Calculations on an O atom (neighbours In at 2.00 Å (which has 5 O), In at 2.04 Å (6 O), In at 2.19 Å (6 O)) in amorphous In-Ga-O with In:Ga = 2:1 (defect-free, quenched sample 8, 1 eV broadening, energy scale calibrated to ZnO's measured peak) with r²SCAN with a full core hole (remark: such values missed their lab check; a learned potential made the glass) yield an onset of the O K-edge absorption (where the cross-section reaches 0.25 Mb) of 531.52 eV, a centroid of the O K-edge absorption (over 528 to 548 eV) of 538.45 eV, a peak energy of the O K-edge absorption (1st of 4 peaks) of 533.1 eV, a peak energy of the O K-edge absorption (2nd of 4 peaks) of 536.2 eV, a peak energy of the O K-edge absorption (3rd of 4 peaks) of 537.9 eV and a peak energy of the O K-edge absorption (4th of 4 peaks) of 544.8 eV. Calculations on an O atom (neighbours Ga at 1.81 Å (which has 4 O), Ga at 1.83 Å (4 O), In at 2.21 Å (5 O)) in amorphous In-Ga-O with In:Ga = 1:2 (defect-free, quenched sample 3, 1 eV broadening, energy scale calibrated to ZnO's measured peak) with r²SCAN with a full core hole (remark: such values missed their lab check; a learned potential made the glass) yield an onset of the O K-edge absorption (where the cross-section reaches 0.25 Mb) of 532.85 eV, a centroid of the O K-edge absorption (over 528 to 548 eV) of 538.65 eV and a peak energy of the O K-edge absorption (the only peak) of 534.6 eV. Calculations on an O atom (neighbours Ga at 1.93 Å (which has 4 O), Ga at 1.93 Å (4 O), Zn at 1.99 Å (4 O), Zn at 2.20 Å (4 O); 2.36 Å from the defect) at an O vacancy (charge +2; the missing O was bonded to 1 In, 2 Ga and 1 Zn; nearest metals In at 2.2 Å, Ga at 2.3 Å, Ga at 2.3 Å, Zn at 2.4 Å and Ga at 3.2 Å) in amorphous In-Ga-Zn-O (In:Ga:Zn = 1:2:1) (1 eV broadening, energy scale calibrated to ZnO's measured peak) with r²SCAN with half a core hole (remark: such values missed their lab check; a learned potential made the glass; includes a lasting rearrangement of the glass) yield an onset of the O K-edge absorption (where the cross-section reaches 0.25 Mb) of 533.25 eV, a centroid of the O K-edge absorption (over 528 to 548 eV) of 538.72 eV and a peak energy of the O K-edge absorption (the only peak) of 536.8 eV. With r²SCAN with a full core hole, we obtain for the mean spectrum of 8 random O atoms in amorphous In-Zn oxide (In:Zn = 1:5) (defect-free, quenched sample 2, 1 eV broadening, energy scale calibrated to ZnO's measured peak) (remark: such values missed their lab check; a learned potential made the glass) an onset of the O K-edge absorption (where the cross-section reaches 0.25 Mb) of 531.77 eV, a centroid of the O K-edge absorption (over 528 to 548 eV) of 538.57 eV, a peak energy of the O K-edge absorption (1st of 2 peaks) of 534.5 eV and a peak energy of the O K-edge absorption (2nd of 2 peaks) of 536.9 eV. Calculations on an O atom (neighbours Ga at 1.83 Å (which has 4 O), Ga at 1.84 Å (4 O), Zn at 2.13 Å (4 O); 3.5 Å from the defect) at an O vacancy (charge +2; the missing O was bonded to 1 Ga and 2 Zn; nearest metals Ga at 1.9 Å, Zn at 2.6 Å, Zn at 3.0 Å, Ga at 3.0 Å and Zn at 3.6 Å) in amorphous Ga-Zn-O with Ga:Zn = 1:2 (1 eV broadening, energy scale calibrated to ZnO's measured peak) with r²SCAN with half a core hole (remark: such values missed their lab check; a learned potential made the glass) yield an onset of the O K-edge absorption (where the cross-section reaches 0.25 Mb) of 532.16 eV, a centroid of the O K-edge absorption (over 528 to 548 eV) of 538.94 eV, a peak energy of the O K-edge absorption (1st of 2 peaks) of 536.4 eV and a peak energy of the O K-edge absorption (2nd of 2 peaks) of 541.2 eV. Calculations on an O atom (of a hydroxyl; neighbours Zn at 2.11 Å (which has 4 O), In at 2.35 Å (6 O), In at 2.44 Å (6 O); H at 0.972 Å; 0.97 Å from the defect) at interstitial H (charge +1; as a hydroxyl; nearest metals Zn at 2.4 Å, In at 2.8 Å, In at 2.8 Å, In at 2.9 Å and In at 3.2 Å) in amorphous In-Zn-O with In:Zn = 2:1 (1 eV broadening, energy scale calibrated to ZnO's measured peak) with r²SCAN with half a core hole (remark: such values missed their lab check; a learned potential made the glass) yield an onset of the O K-edge absorption (where the cross-section reaches 0.25 Mb) of 533.39 eV, a centroid of the O K-edge absorption (over 528 to 548 eV) of 539.55 eV, a peak energy of the O K-edge absorption (1st of 2 peaks) of 536.0 eV and a peak energy of the O K-edge absorption (2nd of 2 peaks) of 540.4 eV. With r²SCAN with half a core hole, we obtain for an O atom (neighbours Ga at 1.92 Å (which has 4 O), Ga at 2.00 Å (4 O), Zn at 2.06 Å (4 O), Zn at 2.26 Å (4 O); 2.39 Å from the defect) at an O vacancy (charge +2; the missing O was bonded to 1 Ga and 3 Zn; nearest metals Ga at 2.0 Å, Zn at 2.1 Å, Zn at 2.7 Å, Zn at 2.8 Å and Ga at 3.4 Å) in amorphous In-Ga-Zn-O (In:Ga:Zn = 1:3:6) (1 eV broadening, energy scale calibrated to ZnO's measured peak) (remark: such values missed their lab check; a learned potential made the glass) an onset of the O K-edge absorption (where the cross-section reaches 0.25 Mb) of 532.44 eV, a centroid of the O K-edge absorption (over 528 to 548 eV) of 538.56 eV, a peak energy of the O K-edge absorption (1st of 3 peaks) of 535.3 eV, a peak energy of the O K-edge absorption (2nd of 3 peaks) of 545.1 eV and a peak energy of the O K-edge absorption (3rd of 3 peaks) of 547.0 eV. Calculations on an O atom (neighbours Ga at 1.89 Å (which has 5 O), Zn at 1.96 Å (4 O), Zn at 2.02 Å (4 O)) in amorphous In-Ga-Zn-O (In:Ga:Zn = 2:1:3) (defect-free, quenched sample 1, 1 eV broadening, energy scale calibrated to ZnO's measured peak) with r²SCAN with a full core hole (remark: such values missed their lab check; a learned potential made the glass) yield an onset of the O K-edge absorption (where the cross-section reaches 0.25 Mb) of 532.05 eV, a centroid of the O K-edge absorption (over 528 to 548 eV) of 538.39 eV, a peak energy of the O K-edge absorption (1st of 2 peaks) of 533.9 eV and a peak energy of the O K-edge absorption (2nd of 2 peaks) of 544.2 eV. With r²SCAN with half a core hole, we obtain for an O atom (neighbours Ga at 1.83 Å (which has 5 O), Ga at 1.89 Å (5 O), In at 2.13 Å (5 O)) in InGaZnO₄ (amorphous, quench rate = 270 K/ps) (defect-free, quenched sample 5, rearranged to a lower form, 1 eV broadening, energy scale calibrated to ZnO's measured peak) (remark: such values missed their lab check; a learned potential made the glass) an onset of the O K-edge absorption (where the cross-section reaches 0.25 Mb) of 532.38 eV, a centroid of the O K-edge absorption (over 528 to 548 eV) of 539.53 eV, a peak energy of the O K-edge absorption (1st of 2 peaks) of 535.0 eV and a peak energy of the O K-edge absorption (2nd of 2 peaks) of 539.8 eV. With r²SCAN with half a core hole, we obtain for an O atom (neighbours Ga at 1.87 Å (which has 4 O), Zn at 2.00 Å (4 O), Zn at 2.06 Å (3 O), Zn at 2.08 Å (4 O)) in amorphous Ga-Zn-O with Ga:Zn = 1:5 (defect-free, quenched sample 1, 1 eV broadening, energy scale calibrated to ZnO's measured peak) (remark: such values missed their lab check; a learned potential made the glass) an onset of the O K-edge absorption (where the cross-section reaches 0.25 Mb) of 532.24 eV, a centroid of the O K-edge absorption (over 528 to 548 eV) of 538.79 eV and a peak energy of the O K-edge absorption (the only peak) of 537.1 eV. With r²SCAN with half a core hole, we obtain for an O atom (neighbours Ga at 1.85 Å (which has 4 O), Ga at 1.86 Å (4 O), Ga at 2.04 Å (5 O)) in amorphous Ga-Zn oxide (Ga:Zn = 5:1) (defect-free, quenched sample 7, 1 eV broadening, energy scale calibrated to ZnO's measured peak) (remark: such values missed their lab check; a learned potential made the glass) an onset of the O K-edge absorption (where the cross-section reaches 0.25 Mb) of 532.77 eV, a centroid of the O K-edge absorption (over 528 to 548 eV) of 539.33 eV, a peak energy of the O K-edge absorption (1st of 3 peaks) of 534.7 eV, a peak energy of the O K-edge absorption (2nd of 3 peaks) of 538.3 eV and a peak energy of the O K-edge absorption (3rd of 3 peaks) of 544.8 eV. Calculations on an O atom (neighbours Ga at 1.88 Å (which has 4 O), Ga at 2.01 Å (4 O), Zn at 2.07 Å (4 O), In at 2.24 Å (5 O); 2.52 Å from the defect) at an O vacancy (charge +2; the missing O was bonded to 2 Ga and 1 Zn; nearest metals Ga at 1.8 Å, Zn at 1.9 Å, Ga at 2.7 Å, Ga at 2.7 Å and Ga at 3.4 Å) in amorphous In-Ga-Zn oxide (In:Ga:Zn = 2:1:1) (1 eV broadening, energy scale calibrated to ZnO's measured peak) with r²SCAN with half a core hole (remark: such values missed their lab check; a learned potential made the glass) yield an onset of the O K-edge absorption (where the cross-section reaches 0.25 Mb) of 532.80 eV, a centroid of the O K-edge absorption (over 528 to 548 eV) of 538.55 eV, a peak energy of the O K-edge absorption (1st of 2 peaks) of 535.3 eV and a peak energy of the O K-edge absorption (2nd of 2 peaks) of 537.0 eV. Calculations on an O atom (neighbours In at 2.07 Å (which has 5 O), In at 2.10 Å (6 O), In at 2.10 Å (5 O)) in amorphous In-Ga-Zn oxide (In:Ga:Zn = 3:1:1) (defect-free, quenched sample 5, 1 eV broadening, energy scale calibrated to ZnO's measured peak) with r²SCAN with a full core hole (remark: such values missed their lab check; a learned potential made the glass) yield an onset of the O K-edge absorption (where the cross-section reaches 0.25 Mb) of 531.15 eV, a centroid of the O K-edge absorption (over 528 to 548 eV) of 538.41 eV, a peak energy of the O K-edge absorption (1st of 5 peaks) of 534.8 eV, a peak energy of the O K-edge absorption (2nd of 5 peaks) of 537.5 eV, a peak energy of the O K-edge absorption (3rd of 5 peaks) of 539.1 eV and a peak energy of the O K-edge absorption (4th of 5 peaks) of 543.1 eV. With r²SCAN with a full core hole, we obtain for an O atom (neighbours Zn at 1.89 Å (which has 4 O), In at 2.12 Å (6 O), In at 2.13 Å (6 O)) in amorphous In-Ga-Zn-O (In:Ga:Zn = 1:1:2) (defect-free, quenched sample 8, 1 eV broadening, energy scale calibrated to ZnO's measured peak) (remark: such values missed their lab check; a learned potential made the glass) an onset of the O K-edge absorption (where the cross-section reaches 0.25 Mb) of 531.05 eV, a centroid of the O K-edge absorption (over 528 to 548 eV) of 538.58 eV, a peak energy of the O K-edge absorption (1st of 3 peaks) of 532.5 eV, a peak energy of the O K-edge absorption (2nd of 3 peaks) of 537.1 eV and a peak energy of the O K-edge absorption (3rd of 3 peaks) of 544.2 eV. With LAK with a full core hole on r²SCAN geometries, we obtain for an O atom (of a hydroxyl; neighbours Zn at 2.06 Å (which has 4 O), Zn at 2.07 Å (4 O), In at 2.18 Å (6 O); H at 0.979 Å; 0.98 Å from the defect) at interstitial H (charge +1; as a hydroxyl; nearest metals Zn at 2.3 Å, Zn at 2.5 Å, Zn at 2.5 Å, Zn at 2.5 Å and In at 2.6 Å) in amorphous In-Zn-O with In:Zn = 1:3 (1 eV broadening, energy scale calibrated to ZnO's measured peak) (remark: such values missed their lab check; a learned potential made the glass) an onset of the O K-edge absorption (where the cross-section reaches 0.25 Mb) of 533.67 eV, a centroid of the O K-edge absorption (over 528 to 548 eV) of 539.22 eV and a peak energy of the O K-edge absorption (the only peak) of 537.5 eV. With r²SCAN with half a core hole, we obtain for an O atom (neighbours Ga at 1.90 Å (which has 5 O), Zn at 2.05 Å (4 O), Zn at 2.06 Å (4 O), In at 2.16 Å (7 O)) in amorphous In-Ga-Zn-O (In:Ga:Zn = 4:1:1) (defect-free, quenched sample 6, 1 eV broadening, energy scale calibrated to ZnO's measured peak) (remark: such values missed their lab check; a learned potential made the glass) an onset of the O K-edge absorption (where the cross-section reaches 0.25 Mb) of 532.06 eV, a centroid of the O K-edge absorption (over 528 to 548 eV) of 538.94 eV, a peak energy of the O K-edge absorption (1st of 5 peaks) of 533.7 eV, a peak energy of the O K-edge absorption (2nd of 5 peaks) of 536.1 eV, a peak energy of the O K-edge absorption (3rd of 5 peaks) of 539.2 eV and a peak energy of the O K-edge absorption (4th of 5 peaks) of 541.4 eV. Calculations on an O atom (neighbours Zn at 1.97 Å (which has 4 O), Zn at 2.02 Å (4 O), In at 2.15 Å (5 O), In at 2.32 Å (5 O)) in amorphous In-Zn-O with In:Zn = 1:1 (defect-free, quenched sample 5, 1 eV broadening, energy scale calibrated to ZnO's measured peak) with LAK with a full core hole on r²SCAN geometries (remark: such values missed their lab check; a learned potential made the glass) yield an onset of the O K-edge absorption (where the cross-section reaches 0.25 Mb) of 531.67 eV, a centroid of the O K-edge absorption (over 528 to 548 eV) of 538.02 eV, a peak energy of the O K-edge absorption (1st of 3 peaks) of 533.2 eV, a peak energy of the O K-edge absorption (2nd of 3 peaks) of 537.5 eV and a peak energy of the O K-edge absorption (3rd of 3 peaks) of 542.0 eV. Calculations on an O atom (neighbours Ga at 1.92 Å (which has 5 O), In at 2.17 Å (6 O), In at 2.20 Å (5 O), In at 2.32 Å (5 O)) in amorphous In-Ga-Zn-O (In:Ga:Zn = 3:2:1) (defect-free, quenched sample 1, 1 eV broadening, energy scale calibrated to ZnO's measured peak) with r²SCAN with a full core hole (remark: such values missed their lab check; a learned potential made the glass) yield an onset of the O K-edge absorption (where the cross-section reaches 0.25 Mb) of 532.04 eV, a centroid of the O K-edge absorption (over 528 to 548 eV) of 538.43 eV, a peak energy of the O K-edge absorption (1st of 2 peaks) of 533.6 eV and a peak energy of the O K-edge absorption (2nd of 2 peaks) of 538.3 eV. Calculations on the O atom (of those within 4 Å) whose 1s level changes most at an O vacancy (charge 0) in amorphous In-Ga oxide (In:Ga = 1:5) with r²SCAN with half a core hole (remark: such values missed their lab check; a learned potential made the glass; some sites include a lasting rearrangement of the glass) yield an onset of the O K-edge absorption (where the cross-section reaches 0.25 Mb, with 1 eV broadening, calibrated to ZnO's measured peak, mean over the 11 sites where it's bonded to 1 In and 2 Ga) of 532.00 eV, a centroid of the O K-edge absorption (over 528 to 548 eV, with 1 eV broadening, calibrated to ZnO's measured peak, mean over 32 sites) of 539.08 eV, a centroid of the O K-edge absorption (over 528 to 548 eV, with 1 eV broadening, calibrated to ZnO's measured peak, lowest of 32 sites) of 538.37 eV, a centroid of the O K-edge absorption (over 528 to 548 eV, with 1 eV broadening, calibrated to ZnO's measured peak, highest of 32 sites) of 539.63 eV, a scatter (1σ) of the centroid of the O K-edge absorption (over 32 sites) of 0.28 eV and a centroid of the O K-edge absorption (over 528 to 548 eV, with 1 eV broadening, calibrated to ZnO's measured peak, mean over the 4 sites where it's bonded to 2 Ga) of 539.05 eV. Calculations on an O atom (neighbours Zn at 1.92 Å (which has 4 O), In at 2.10 Å (4 O), In at 2.14 Å (5 O), Zn at 2.27 Å (5 O)) in amorphous In-Ga-Zn-O (In:Ga:Zn = 1:1:4) (defect-free, quenched sample 5, 1 eV broadening, energy scale calibrated to ZnO's measured peak) with r²SCAN with half a core hole (remark: such values missed their lab check; a learned potential made the glass) yield an onset of the O K-edge absorption (where the cross-section reaches 0.25 Mb) of 531.57 eV, a centroid of the O K-edge absorption (over 528 to 548 eV) of 538.49 eV, a peak energy of the O K-edge absorption (1st of 4 peaks) of 533.0 eV, a peak energy of the O K-edge absorption (2nd of 4 peaks) of 535.7 eV, a peak energy of the O K-edge absorption (3rd of 4 peaks) of 540.9 eV and a peak energy of the O K-edge absorption (4th of 4 peaks) of 545.5 eV. Calculations on an O atom (neighbours Ga at 1.92 Å (which has 4 O), Ga at 1.95 Å (4 O), Ga at 1.98 Å (4 O), Zn at 2.22 Å (4 O)) in amorphous Ga-Zn-O with Ga:Zn = 1:1 (defect-free, quenched sample 5, 1 eV broadening, energy scale calibrated to ZnO's measured peak) with LAK with a full core hole on r²SCAN geometries (remark: such values missed their lab check; a learned potential made the glass) yield an onset of the O K-edge absorption (where the cross-section reaches 0.25 Mb) of 533.32 eV, a centroid of the O K-edge absorption (over 528 to 548 eV) of 538.38 eV and a peak energy of the O K-edge absorption (the only peak) of 534.9 eV. With r²SCAN with a full core hole, we obtain for an O atom (neighbours Zn at 1.96 Å (which has 4 O), Zn at 1.97 Å (4 O), Zn at 2.07 Å (4 O), In at 2.21 Å (6 O)) in amorphous In-Zn-O with In:Zn = 1:2 (defect-free, quenched sample 5, 1 eV broadening, energy scale calibrated to ZnO's measured peak) (remark: such values missed their lab check; a learned potential made the glass) an onset of the O K-edge absorption (where the cross-section reaches 0.25 Mb) of 532.04 eV, a centroid of the O K-edge absorption (over 528 to 548 eV) of 538.37 eV, a peak energy of the O K-edge absorption (1st of 3 peaks) of 534.0 eV, a peak energy of the O K-edge absorption (2nd of 3 peaks) of 536.9 eV and a peak energy of the O K-edge absorption (3rd of 3 peaks) of 547.2 eV. Calculations on an O atom (neighbours Ga at 1.81 Å (which has 4 O), In at 2.09 Å (6 O), In at 2.13 Å (5 O)) in amorphous In-Ga-O with In:Ga = 3:1 (defect-free, quenched sample 6, 1 eV broadening, energy scale calibrated to ZnO's measured peak) with r²SCAN with a full core hole (remark: such values missed their lab check; a learned potential made the glass) yield an onset of the O K-edge absorption (where the cross-section reaches 0.25 Mb) of 532.24 eV, a centroid of the O K-edge absorption (over 528 to 548 eV) of 538.82 eV, a peak energy of the O K-edge absorption (1st of 5 peaks) of 533.9 eV, a peak energy of the O K-edge absorption (2nd of 5 peaks) of 536.1 eV, a peak energy of the O K-edge absorption (3rd of 5 peaks) of 539.4 eV and a peak energy of the O K-edge absorption (4th of 5 peaks) of 542.0 eV. Calculations on an O atom (neighbours Zn at 1.86 Å (which has 4 O), Zn at 1.88 Å (4 O), In at 2.03 Å (4 O)) in amorphous In-Ga-Zn-O (In:Ga:Zn = 5:1:6) (defect-free, quenched sample 5, 1 eV broadening, energy scale calibrated to ZnO's measured peak) with r²SCAN with half a core hole (remark: such values missed their lab check; a learned potential made the glass) yield an onset of the O K-edge absorption (where the cross-section reaches 0.25 Mb) of 531.53 eV, a centroid of the O K-edge absorption (over 528 to 548 eV) of 538.82 eV and a peak energy of the O K-edge absorption (the only peak) of 537.0 eV. With LAK with a full core hole on r²SCAN geometries, we obtain for an O atom (neighbours Ga at 1.89 Å (which has 4 O), Zn at 2.02 Å (4 O), Zn at 2.04 Å (4 O), In at 2.13 Å (5 O); 2.64 Å from the defect) at an O vacancy (charge +2; the missing O was bonded to 2 In and 2 Ga; nearest metals Ga at 2.2 Å, In at 2.4 Å, In at 2.5 Å, Ga at 3.0 Å and Ga at 3.3 Å) in amorphous In-Ga-Zn oxide (In:Ga:Zn = 2:3:1) (1 eV broadening, energy scale calibrated to ZnO's measured peak) (remark: such values missed their lab check; a learned potential made the glass) an onset of the O K-edge absorption (where the cross-section reaches 0.25 Mb) of 532.47 eV, a centroid of the O K-edge absorption (over 528 to 548 eV) of 538.43 eV, a peak energy of the O K-edge absorption (1st of 2 peaks) of 535.9 eV and a peak energy of the O K-edge absorption (2nd of 2 peaks) of 544.0 eV. With r²SCAN with half a core hole, we obtain for an O atom (neighbours Ga at 1.88 Å (which has 4 O), Ga at 1.96 Å (5 O), Ga at 2.02 Å (5 O); 2.61 Å from the defect) at an O vacancy (charge +2; the missing O was bonded to 1 In and 2 Ga; nearest metals In at 1.8 Å, Ga at 2.2 Å, Ga at 2.5 Å, In at 3.2 Å and Ga at 3.5 Å) in amorphous In-Ga-Zn-O (In:Ga:Zn = 1:4:1) (1 eV broadening, energy scale calibrated to ZnO's measured peak) (remark: such values missed their lab check; a learned potential made the glass; includes a lasting rearrangement of the glass) an onset of the O K-edge absorption (where the cross-section reaches 0.25 Mb) of 532.26 eV, a centroid of the O K-edge absorption (over 528 to 548 eV) of 538.82 eV, a peak energy of the O K-edge absorption (1st of 4 peaks) of 534.1 eV, a peak energy of the O K-edge absorption (2nd of 4 peaks) of 536.2 eV, a peak energy of the O K-edge absorption (3rd of 4 peaks) of 539.3 eV and a peak energy of the O K-edge absorption (4th of 4 peaks) of 541.0 eV. Calculations on an O atom (neighbours In at 2.02 Å (which has 5 O), In at 2.11 Å (6 O), In at 2.15 Å (6 O)) in amorphous In-Ga-Zn-O (In:Ga:Zn = 2:2:1) (defect-free, quenched sample 8, 1 eV broadening, energy scale calibrated to ZnO's measured peak) with r²SCAN with a full core hole (remark: such values missed their lab check; a learned potential made the glass) yield an onset of the O K-edge absorption (where the cross-section reaches 0.25 Mb) of 530.94 eV, a centroid of the O K-edge absorption (over 528 to 548 eV) of 538.06 eV, a peak energy of the O K-edge absorption (1st of 3 peaks) of 533.1 eV, a peak energy of the O K-edge absorption (2nd of 3 peaks) of 537.8 eV and a peak energy of the O K-edge absorption (3rd of 3 peaks) of 544.3 eV. With LAK with a full core hole on r²SCAN geometries, we obtain for the O atom (of those within 4 Å) whose 1s level changes most at an O vacancy (charge 0) in amorphous In-Ga-Zn oxide (In:Ga:Zn = 2:1:2) (remark: such values missed their lab check; a learned potential made the glass; some sites may ionize in a larger cell; some sites include a lasting rearrangement of the glass) an onset of the O K-edge absorption (where the cross-section reaches 0.25 Mb, with 1 eV broadening, calibrated to ZnO's measured peak, mean over 27 sites) of 531.80 eV, an onset of the O K-edge absorption (where the cross-section reaches 0.25 Mb, with 1 eV broadening, calibrated to ZnO's measured peak, lowest of 27 sites) of 530.98 eV, an onset of the O K-edge absorption (where the cross-section reaches 0.25 Mb, with 1 eV broadening, calibrated to ZnO's measured peak, highest of 27 sites) of 532.45 eV, a scatter (1σ) of the onset of the O K-edge absorption (over 27 sites) of 0.46 eV and an onset of the O K-edge absorption (where the cross-section reaches 0.25 Mb, with 1 eV broadening, calibrated to ZnO's measured peak, mean over the 5 sites where it's bonded to 2 In, 1 Ga and 1 Zn) of 531.69 eV. With r²SCAN with half a core hole, we obtain for an O atom (neighbours In at 2.09 Å (which has 5 O), In at 2.19 Å (5 O), In at 2.25 Å (6 O)) in amorphous In-Zn-O with In:Zn = 5:1 (defect-free, quenched sample 5, 1 eV broadening, energy scale calibrated to ZnO's measured peak) (remark: such values missed their lab check; a learned potential made the glass) an onset of the O K-edge absorption (where the cross-section reaches 0.25 Mb) of 530.77 eV, a centroid of the O K-edge absorption (over 528 to 548 eV) of 537.79 eV, a peak energy of the O K-edge absorption (1st of 3 peaks) of 533.1 eV, a peak energy of the O K-edge absorption (2nd of 3 peaks) of 538.7 eV and a peak energy of the O K-edge absorption (3rd of 3 peaks) of 543.1 eV. With r²SCAN with half a core hole, we obtain for an O atom (of a hydroxyl; neighbours Zn at 2.10 Å (which has 4 O), In at 2.16 Å (6 O), In at 2.25 Å (6 O); H at 0.989 Å; 0.99 Å from the defect) at interstitial H (charge +1; as a hydroxyl; nearest metals Zn at 2.4 Å, Zn at 2.5 Å, Ga at 2.6 Å, In at 2.7 Å and In at 2.8 Å) in amorphous In-Ga-Zn oxide (In:Ga:Zn = 4:2:3) (1 eV broadening, energy scale calibrated to ZnO's measured peak) (remark: such values missed their lab check; a learned potential made the glass) an onset of the O K-edge absorption (where the cross-section reaches 0.25 Mb) of 533.39 eV, a centroid of the O K-edge absorption (over 528 to 548 eV) of 540.06 eV, a peak energy of the O K-edge absorption (1st of 2 peaks) of 536.1 eV and a peak energy of the O K-edge absorption (2nd of 2 peaks) of 540.1 eV.